Simulation summary

Calculations on MnF2 (Fm-3m) with r2SCAN+U yield a magnetization M of 0.00 μ_B/atom. Calculations on CaPtGa2 (Cmcm) with DFT (r2SCAN) yield a magnetization M of 0.00 μ_B/atom.